r2SCAN+rVV10 run on SiO2 glass, reaction Si-O + HBr → Si-Br + H-O of one molecule with one Si-O bond, one bond selected for low E_TS, r = 1.63 Å, CN(attacked Si) = 4 O, CN(leaving O) = 2 Si, θ(Si–O–Si) = 122° (remark: a learned potential made the glass) finished: zero-point correction to the energy of the molecule beside the bond before it reacts (relative to the free gas and the empty glass) = 0.02 eV, zero-point correction to the reaction energy (from the free gas and the empty glass) = 0.12 eV
HSE06 on r2SCAN geometries run on a-InGaZnO4 cooled at a rate of 3 × 10¹² K/s, O atom (bonded to 1 In, 1 Ga and 1 Zn; to 1 In, 1 Ga and 2 Zn without the defect; 2.96 Å from the defect) at interstitial H (charge -1; as H on metal; nearest metals Zn at 1.7 Å, In at 2.0 Å, Ga at 2.4 Å, Zn at 3.0 Å and Ga at 3.1 Å) (remark: such values missed their lab check; a learned potential made the glass; usually not the lowest form at this charge) finished: quadrupole coupling C_Q of ¹⁷O = 3.66 MHz
r2SCAN+rVV10 run on chlorinated monoclinic HfO2(-111), with 9.2 Cl per nm², reaction Hf(CH3)* + 3 Cl* → Hf vacancy + HfCl3(CH3)(g) at a top Hf atom (originally bonded to 4 O and 3 Cl), 1.31 nm² cell (remark: not checked against measurements; includes the strain of a crowded layer; may include a rearrangement of the surface) finished: desorption energy of the etch product = 1.67 eV
ωB97M-V without VV10//ωB97X-D3(BJ) run on gaseous TeCl(NCO), name: chloro(isocyanato)tellurium finished: dipole moment = 2.73 D
a collision-limit estimate on r2SCAN-D4//PBE0-D3(BJ) run on gas-phase reaction ZnMe(dmp) → ZnMe + dmp, dmp: 3-dimethylaminopropyl (remark: not checked against measurements) finished: log10 of an upper bound on the high-pressure rate constant in s⁻¹ (200 °C) = -13.8, log10 of an upper bound on the high-pressure rate constant in s⁻¹ (300 °C) = -8.0, log10 of an upper bound on the high-pressure rate constant in s⁻¹ (400 °C) = -3.9
LC-ωPBE-D3(BJ)/SMD//B3LYP-D4 run on Ge-H oxidation step for SiGe in aqueous PAA (peracetic acid) modeled with the Ge(SiH3)3-H cluster, oxidation by a one-step mechanism, 1 mol dm⁻³ etchant, 3 explicit water molecules added (remark: this method missed its lab check; the change with temperature is unreliable; B3LYP-D4 and ωB97M-V disagree, so the saddle may be misplaced; ωB97M-V's barriers for Ge and SiGe are far above those from measured etch rates) finished: log10 of the Eyring rate per bond in s⁻¹ (80 °C, 1 mol/L of etchant) = -10.0
ωB97M-V/C-PCM//B3LYP-D4 run on the aqueous cleavage of the As-O bond of As(OH)2-OAs(OH)2 (a cluster model of the native oxide of a III-V compound of As) by H2O2 (keeping its O-O bond), 3 further explicit waters, etchant at 1 mol/L, direct path with no adduct (remark: this method missed its lab check; a lower path may exist) finished: Gibbs energy barrier at 25 °C (largest rise from the reactants or any minimum reached first) = 85.7 kJ/mol, log10 of the Eyring rate per bond in s⁻¹ (25 °C, 1 mol/L of etchant) = -2.2
harmonic transition-state theory on r2SCAN+rVV10//rev-vdW-DF2 run on elementary step CH2C(N)CHO* + O* → CH2C(N)CO* + OH* on Cu(111) (remark: the same calculation in rev-vdW-DF2 missed its lab check on barriers) finished: log10 of the forward rate constant in s⁻¹ (200 °C, per site at unit coverages) = 0.9, log10 of the forward rate constant in s⁻¹ (300 °C, per site at unit coverages) = 3.2, log10 of the forward rate constant in s⁻¹ (400 °C, per site at unit coverages) = 4.8, log10 of the backward rate constant in s⁻¹ (300 °C, per site at unit coverages) = 5.2
rev-vdW-DF2 run on transition state for N diffusion into Si-terminated IrSi(011), axes b < a < c, 1.3 N atoms/nm², between its most stable site up to 2.15 Å deep and that 2.15 to 4.3 Å deep (remark: a whole plane shifted sideways, so it may depend on the slab's size) finished: vibrational frequency of N in the fixed host (lower of two modes across the path) = 489 cm⁻¹, vibrational frequency of N in the fixed host (higher of two modes across the path) = 873 cm⁻¹
harmonic transition-state theory on RPBE//rev-vdW-DF2 run on reaction Ru(PhEt)(chd)* → Ru(chd)* + PhEt* on Ru(0001), PhEt: ethylbenzene, chd: 1,3-cyclohexadiene (remark: the path may rise further; only an estimate, as no saddle converged) finished: log10 of the backward rate constant in s⁻¹ (300 °C, per site at unit coverages) = -19.2, log10 of the reaction probability per collision from the gas (300 °C) = -21.7
optB88-vdW//rev-vdW-DF2 run on SiBr adsorbed on Si-terminated hexagonal MoSi2(10-11) (remark: the same calculation in rev-vdW-DF2 missed its lab check) finished: formation energy (against SiH4(g), HBr(g) and H2(g)) = -1.67 eV
DD-PBE0 on HSE06 geometries run on monoclinic zirconium oxide [P2_1/c], H–H complex (H_{i}–H_{i}), charge +1, spin 1/2, about C1 symmetry, nucleus: Zr with 7 O at 2.04 to 2.32 Å, 4.0 Å from the atom with the most spin (remark: this charge is never the stable one) finished: net spin on the atom (in its Voronoi cell) = 0.027 electrons